{"compound": "Ti₃ScCu₃O₉", "space_group": "P3", "method": "r2SCAN", "net magnetization [μ_B/atom]": 0.0}